Formula; Space group; Case; Theory; Remark; Result
wurtzite InN; P63mc; +3% biaxial strain in the (10-10) plane; GFN1-xTB (tight binding); -; "total energy per atom referenced to zero strain 12.05 meV/atom; average in-plane stress (σxx + σyy)/2 (tensile > 0) 3.626 GPa"
willemite-II Si3N4; I-43d; +2.25% shear strain between [001] and [110]; PET-MAD-S 1.6 (machine-learned potential); -; "total energy per atom referenced to zero strain 3.272 meV/atom; shearing stress (τ) 4.913 GPa"
berthierite (FeSb2S4); -; ε_biax = +2.4% in the (001) plane; DFT-r2SCAN; -; "total energy per atom referenced to zero strain 7.860 meV/atom; average in-plane stress (σxx + σyy)/2 (tensile > 0) 2.530 GPa"
2H-tungsten diselenide; -; ε_biax = +2% in the (0001) plane; rev-vdW-DF2; -; "total energy per atom referenced to zero strain 11.17 meV/atom; average in-plane stress (σxx + σyy)/2 (tensile > 0) 4.133 GPa"
ZrTiS6; -; nanosheet, +3% equibiaxial in-plane strain; DFT-PBEsol; -; "total energy per atom referenced to zero strain 13.51 meV/atom; average in-plane stress (tensile positive) 3.443 N/m"
monoclinic ScCu3In2O6; C2/m; ε_biax = +1.2% in the (001) plane; DFT-PBEsol; -; "total energy per atom referenced to zero strain 1.974 meV/atom; average in-plane stress (σxx + σyy)/2 (tensile > 0) 2.179 GPa"
orthorhombic BaPbZr2O6; Pmm2; ε_biax = +3% in the (001) plane; PET-MAD-S 1.6 (machine-learned potential); -; "total energy per atom referenced to zero strain 22.36 meV/atom; average in-plane stress (σxx + σyy)/2 (tensile > 0) 7.761 GPa"
rhombohedral YGaAl2O6; R32; ε_biax = +2% in the (0001) plane; SevenNet-l3i5 (machine-learned potential); -; "total energy per atom referenced to zero strain 9.940 meV/atom; average in-plane stress (σxx + σyy)/2 (tensile > 0) 7.313 GPa"
rhombohedral MgZn4O5; R3m; (0001) biaxial strain, ε∥ = +4.5%, ε⊥ = 0; rigid-ion Morse (force field); -; "total energy per atom referenced to zero strain 43.91 meV/atom; average in-plane stress (σxx + σyy)/2 (tensile > 0) 11.94 GPa"
antiperovskite Ca3SnO; Pm-3m; +6.75% shear strain between [001] and [110]; DFT (LDA); -; "total energy per atom referenced to zero strain 17.12 meV/atom; shearing stress (τ) 3.908 GPa"
rhombohedral Hf2Zr2C3N; R3m; ε_[0001] = +1%, uniaxial; MACE-MPA-0 (machine-learned potential); -; "total energy per atom referenced to zero strain 1.728 meV/atom; longitudinal stress in uniaxial tension (+) or compression (−) 4.375 GPa"
TiSnSe4; -; nanosheet, +1.6% equibiaxial in-plane strain; PET-MAD-S 1.6 (machine-learned potential); -; "total energy per atom referenced to zero strain 4.762 meV/atom; average in-plane stress (tensile positive) 1.166 N/m"
10H-silicon carbide; P3m1; ε_[1-100] = +1.2%, uniaxial; GFN1-xTB (tight binding); -; "total energy per atom referenced to zero strain 1.766 meV/atom; longitudinal stress in uniaxial tension (+) or compression (−) 4.176 GPa"
MgTiCo6C2; P4/mmm; -2% uniaxial strain along [100]; DFT-PBEsol; doubtful; total energy per atom referenced to zero strain 5.368 meV/atom
monoclinic barium disulfide; C2/c; (001) biaxial strain, ε∥ = +3%, ε⊥ = 0; DFT-PBEsol; -; "total energy per atom referenced to zero strain 12.19 meV/atom; average in-plane stress (σxx + σyy)/2 (tensile > 0) 2.249 GPa"
rhombohedral Sb2SeTe2; R3m; ε_biax = +0.8% in the (0001) plane; PBE+D3(BJ); -; "total energy per atom referenced to zero strain 0.864 meV/atom; average in-plane stress (σxx + σyy)/2 (tensile > 0) 0.586 GPa"
tetragonal CdCoO2; P-4m2; under uniaxial strain of +1% in the [110] direction, other dimensions fixed; MACE-MPA-0 (machine-learned potential); -; "total energy per atom referenced to zero strain 0.583 meV/atom; longitudinal stress in uniaxial tension (+) or compression (−) 1.286 GPa"
monoclinic NbTi3Si2Ge2; Pm; ε_biax = +3% in the (001) plane; DFT (LDA); doubtful: it includes the strain energy of another functional's geometry; total energy per atom referenced to zero strain 32.87 meV/atom
m-lithium zirconate; -; ε_biax = -3% in the (001) plane; MACE-MPA-0+D3(BJ) (machine-learned potential); -; "total energy per atom referenced to zero strain 14.69 meV/atom; average in-plane stress (σxx + σyy)/2 (tensile > 0) -8.279 GPa"
hexagonal-diamond germanium; -; (0001) biaxial strain, ε∥ = +1.5%, ε⊥ = 0; SevenNet-l3i5 (machine-learned potential); -; "total energy per atom referenced to zero strain 4.114 meV/atom; average in-plane stress (σxx + σyy)/2 (tensile > 0) 1.762 GPa"
monoclinic HfWO4; P2_1; +3% shear, axes [100] and [010]; PET-OMat-S (machine-learned potential); -; "total energy per atom referenced to zero strain 4.357 meV/atom; shearing stress (τ) 4.074 GPa"
tetragonal Ir5Sn7; I4mm; under uniaxial strain of +3% in the [001] direction, other dimensions fixed; MACE-MPA-0 (machine-learned potential); -; "total energy per atom referenced to zero strain 11.34 meV/atom; longitudinal stress in uniaxial tension (+) or compression (−) 5.792 GPa"
trigonal RuCo2Si6; P-3m1; (11-20) biaxial strain, ε∥ = +2%, ε⊥ = 0; DFT (LDA); doubtful; total energy per atom referenced to zero strain 13.90 meV/atom
T2-MgAl2C2; -; ε_biax = -1.6% in the (11-20) plane; PET-OMat-S (machine-learned potential); -; "total energy per atom referenced to zero strain 5.699 meV/atom; average in-plane stress (σxx + σyy)/2 (tensile > 0) -5.022 GPa"